## VCrMnGe in F-43m, No. 216, -2.4% [110] uniaxial strain
PET-OMat-S (machine-learned potential) results
energy relative to the unstrained cell: 5.733 meV/atom
uniaxial stress, positive in tension: -5.986 GPa

## In2AlAsSb2 in F222, +1% uniaxial strain along [001]
MACE-MPA-0 (machine-learned potential) results
volume: 25 Å³/atom

## Zr3PbC in Cmcm, -0.8% biaxial strain in the (010) plane
PET-OMat-S (machine-learned potential) results
energy relative to the unstrained cell: 1.221 meV/atom
mean in-plane stress, positive in tension: -1.235 GPa

## C26H16O2 in P2_1/c, No. 14
r²SCAN+D3(BJ) results
hole mass (harmonic mean over directions): 1.918 m_e

## Bi2AlS4I in C2/m, No. 12, under biaxial strain of -2% in the (001) plane
DFT-r2SCAN results
volume: 26 Å³/atom

## ordered Ca2Cu4Si0.5Ge0.5As3 in I-42m, No. 121
DFT-PBEsol results
density of states within about 0.4 eV of the Fermi level: 0.273 states/eV per atom

## Nb2Ru5Ir in Pmmm, No. 47
PET-OMat-S (machine-learned potential) results
bulk modulus: 259 GPa

## La2MnPt3As4 in P-4m2, No. 115, FM state
DFT (LDA) results
magnetic moment: 0.4 μB/atom

## Sn2Si2CGe3 in Cmm2, +4.5% shear strain between [001] and [010]
PET-OMAD-S (machine-learned potential) results
energy relative to the unstrained cell: 6.006 meV/atom
shear stress: 2.008 GPa

## Hf3SSeTe4 in P3m1, -0.8% biaxial strain in the (0001) plane
r²SCAN+D3(BJ) results
volume: 28 Å³/atom

## P4Se3 in R-3m
rev-vdW-DF2 results
remark: doubtful: it relaxed to a cell whose proportions differ from the given one's by over 8%
volume: 20 Å³/atom

## post-perovskite MgSiO3, +1.2% [100] uniaxial strain
r²SCAN+D3(BJ) results
energy relative to the unstrained cell: 2.053 meV/atom
uniaxial stress, positive in tension: 7.288 GPa

## Ti2RhNi8 in C2/m, No. 12, lattice fixed to that of V2RhNi8
DFT-r2SCAN results
mean distance to the nearest neighbour: 2.432 Å
mean distance from the Ti site to its 12 nearest neighbours: 2.523 Å

## RuAg7 in I4/mmm, No. 139
vdW-DF2 results
density of states within about 0.4 eV of the Fermi level: 0.652 states/eV per atom
largest spin moment on one atom: 0.835 μB

## PbZrO3 in Amm2, No. 38, -1.5% [001] uniaxial strain
DFT-r2SCAN results
hole mass (harmonic mean over directions): 0.605 m_e
energy relative to the unstrained cell: 1.506 meV/atom
uniaxial stress, positive in tension: -2.204 GPa

## Ru3PtNiAl5 in P4mm, No. 99, [001], [100] shear strain component = +4.5%
optPBE-vdW results
density of states within about 0.2 eV of the Fermi level: 0.405 states/eV per atom

## Pb3CdS2Se2 in R3m, No. 160
DFT-r2SCAN results
volume: 26 Å³/atom

## Nb2IrCo in R-3m, No. 166
DFT-PBEsol results
remark: doubtful
formation energy: -0.1 eV/atom

## Hf2Ir2CoNiAl2 in P-4m2, No. 115, uniaxially strained by +2% along [100], zero transverse strain
DFT-r2SCAN results
remark: doubtful
energy relative to the unstrained cell: 5.599 meV/atom

## InGa3Sb2As2 in P3m1, +2.4% uniaxial strain along [1-100]
DFT-r2SCAN results
volume: 28 Å³/atom

## CuScTe2 in I-42d, No. 122
SevenNet-0 (machine-learned potential) results
formation energy: -0.7 eV/atom

## AlTa2W5 in Pm, No. 6
DFT-HSE06 results
formation energy: 0.0 eV/atom

## Mg2GaO4 in I4/mmm, No. 139
optPBE-vdW results
volume: 11 Å³/atom

## ordered Cs2Sr0.5Ca0.5MgBi2 in Ama2, No. 40
DFT (LDA) results
remark: doubtful: it includes the strain energy of another functional's geometry
energy relative to the I-42m order: 12.34 meV/atom

## C20H18 in C2, No. 5
r²SCAN+D3(BJ) results
hole mass (harmonic mean over directions): 3.155 m_e

## NiPS3 in C2/m, No. 12
DFT (LDA) results
remark: doubtful: the gap is so narrow that the bands may be inverted
hole mass (harmonic mean over directions): 0.688 m_e

## WMo2Pt2 in I4mm
LAK results
density of states within about 0.2 eV of the Fermi level: 0.519 states/eV per atom

## In4NP2Sb in P3m1, P3m1 order with 30% unlike pairs
DFT-HSE06 results
remark: doubtful: it includes the strain energy of another functional's geometry
energy relative to the P3m1 order with 40% unlike pairs: 0.782 meV/atom

## TaWCSi in R3m, No. 160
RPA@r²SCAN results
formation energy: -0.1 eV/atom

## CoAg in P4/nmm, No. 129
DFT-PBEsol results
formation energy: 0.2 eV/atom

## Co2TaSi2 in I4/mmm
DFT-HSE06 results
remark: doubtful: the average over energy may be far from the value at the Fermi level itself, and can even change the other way
density of states within about 0.2 eV of the Fermi level: 0.306 states/eV per atom

## fluorite-type PtSn2, under biaxial strain of -1.5% in the (111) plane
DFT-PBEsol results
density of states within about 0.2 eV of the Fermi level: 0.350 states/eV per atom
mean Fermi velocity: 8.496 10⁵ m/s
energy relative to the unstrained cell: 3.791 meV/atom
mean in-plane stress, positive in tension: -1.722 GPa